DFT results

formula; space group; functional; result
monoclinic Tl2TmYSe4; #10; r2SCAN+rVV10; distance to the next valence band 1.00 eV
NiAuAl4; P4/mmm; r²SCAN; volume 17 Å³/atom